Simulation summary

crystal & space group & system & theory & remark & result \\
\hline
amorphous indium zinc oxide with an atomic In:Zn ratio of 1:2 & - & O atom (of those within 4 Å) whose 1s level changes most at interstitial H (charge -1) & HSE06 ΔSCF on r2SCAN geometries & not checked against measurements; a learned potential made the glass; without the cell's charged background, about 0.2 eV higher per unit of positive charge; some sites may ionize in a larger cell; some sites aren't minima in HSE06; some sites include a lasting rearrangement of the glass; most sites probably have a lower form & average O 1s binding energy shift of 28 sites with respect to the O average in the defect-free film -0.30 eV; lowest of 28 site-resolved oxygen 1s binding-energy shifts, with the oxygen mean in the defect-free film taken as zero -1.07 eV; XPS binding-energy shift of O 1s from the oxygen average in the defect-free film (highest value among 28 sites) 0.48 eV; average O 1s BE shift for the 10 sites with 2 In and 2 Zn nearest neighbors (vs. the O mean in the defect-free film) -0.26 eV; mean O 1s core-level binding-energy shift over the 3 sites bonded to 3 In (relative to the O mean in the defect-free film) -0.84 eV; average O 1s BE shift for the 8 sites with 1 In and 3 Zn nearest neighbors (vs. the O mean in the defect-free film) -0.19 eV \\
SiH$_2$I$_2$* → SiHI$_2$* + H* (MnP-type RhSi(011), b < a < c, Si-terminated, precovered with 12.6 Si nm⁻²) & - & cell cross-section 1.58 nm^2 & harmonic transition-state theory on rev-vdW-DF2 & this method missed its lab check on clean surfaces' barriers; the search may have missed a lower arrangement of the layer & 200 °C forward rate constant, log10(k/s⁻¹) 9.8; 300 °C forward rate constant, log10(k/s⁻¹) 10.3; 400 °C forward rate constant, log10(k/s⁻¹) 10.6; 300 °C reverse rate constant per site at unit coverages, log10(k/s⁻¹) 3.6; log10 of the reaction probability per gas-surface collision at 300 °C -1.2 \\
homogeneous gas reaction in which Pt(CH$_2$CHCH$_2$)$_2$ oxidatively adds CH$_4$ to afford PtH(CH$_2$CHCH$_2$)$_2$(CH$_3$) & - & - & r2SCAN-D4//ωB97X-D3(BJ) & the same calculation in ωB97M-V missed its lab check on activation energies & ΔH‡ (298 K, singlet path, vs. separated reactants) 168.5 kJ/mol \\
RuO$_4$(ads) on CO-precovered Ru(0001) with a CO areal density of 5.9 × 10^14 cm⁻² & - & cell cross-section 1.02 nm^2 & RPBE//rev-vdW-DF2 & the same calculation in rev-vdW-DF2 missed its lab check on clean surfaces; an adsorbed state may be short-lived; it may split as it lands; a ligand has nearly left the adsorbed molecule & coverage-induced change in adsorption energy from the clean surface (positive if weaker) 1.51 eV \\
amorphous indium gallium zinc oxide with an atomic ratio of In:Ga:Zn = 4:1:1 & - & Ga atom (bonded to 5 O; 3.62 Å from the defect) at an O vacancy holding one H (charge +1; as H on metal; the missing O was bonded to 3 In; nearest metals In at 2.1 Å, In at 2.3 Å, In at 2.5 Å, In at 3.1 Å and In at 3.2 Å) & r2SCAN & not checked against measurements; a learned potential made the glass; without the cell's charged background, about 0.2 eV higher per unit of positive charge; with the core hole its sign may differ & initial-state gallium 1s core-electron binding energy minus its mean value in the film without defects -0.32 eV; Ga 1s binding energy shift without final-state effects, relative to the same atom in the absence of the defect -0.04 eV \\
hydroxylated m-HfO$_2$(001) surface at a bridging OH coverage of 7.6 nm⁻² & - & band of the bend of OH bonded to two Hf and Mo (the higher in wavenumber of 2 such; one mode per cell) at the reacting site before the step O-H* + O-MoO2Cl* → (O)2MoO2* + HCl (earlier: MoO2Cl2 binds at O-H and loses Cl as HCl), supercell cross-section 1.1 nm² & rev-vdW-DF2 & not checked against measurements & integrated IR absorption intensity per cell, polarised along the surface normal 27 km/mol \\
wurtzite GaN with Li on 2.08% of the cation sites and Ti on 4.17% of the cation sites & - & stress-free, one quasi-random Ga45Ti2LiN48 cell, lowest unconstrained path found for polarization reversal in 48 formula units & HSE06 on r2SCAN+rVV10 geometries & not checked against measurements & ferroelectric switching energy barrier 102.5 meV per formula unit \\
HfSe$_2$-supported SnSSe layer (Se-Sn-S bottom to top) in AbC CbA registry & - & registry given bottom first, anions in caps, strained to a shared lattice constant a & r2SCAN+rVV10 & not checked against measurements & E − E(AbC AcB) 75.58 meV per unit cell; d$_{int}$ (distance between the layers' facing atomic planes) 3.774 Å; electrostatic potential jump from the vacuum below to the vacuum above -247.1 mV \\
reaction SiH2I2* → SiHI2* + H* on Si-terminated IrSi(011) (axes b < a < c) precovered with 4.4 PF3 per nm² & - & cell cross-section 1.57 nm^2 & harmonic transition-state theory on RPBE//rev-vdW-DF2 & the barrier may be too low, as DFT didn't follow the whole path & base-10 logarithm of the reaction probability per incident gas molecule at 300 °C, if not blocked by the layer -28.0 \\
amorphous indium gallium oxide with an atomic In:Ga ratio of 3:1 & - & O atom (bonded to 2 In and 1 Ga; 3.26 Å from the defect) at an O vacancy (charge +2; the missing O was bonded to 2 In and 1 Ga; nearest metals Ga at 2.1 Å, In at 2.5 Å, In at 2.7 Å, In at 3.1 Å and In at 3.2 Å) & r2SCAN & not checked against measurements; a learned potential made the glass; without the cell's charged background, about 0.2 eV higher per unit of positive charge; with the core hole its sign may differ & initial-state oxygen 1s core-electron binding energy minus its mean value in the film without defects -0.22 eV; O 1s binding energy shift without final-state effects, relative to the same atom in the absence of the defect 0.12 eV \\
A-type La$_2$O$_3$ & - & pair made of Sr replacing La and Al replacing La, charge 0, spin 1/2, about C1 symmetry, nucleus: La with 7 O at 2.33 to 2.70 Å, 2.63 Å from the atom with the most spin & HSE06 & a lower, rearranged state exists; the isotropic part lacks core polarization & ¹³⁹La isotropic hyperfine coupling constant 9.85 MHz; anisotropic ¹³⁹La hyperfine coupling constant b (A∥ = a + 2b) 27.0 MHz \\
Mo & Im-3m & interstitial chlorine atom at a ⟨100⟩-type edge dislocation, b = ⟨100⟩, line direction ⟨011⟩, slip plane (011), defect spacing of 8.9 Å along the line & PBEsol & - & nearest-neighbor distance of Cl in the bulk 2.16 Å; net charge on the chlorine atom from Löwdin population analysis, in the bulk 0.50 e \\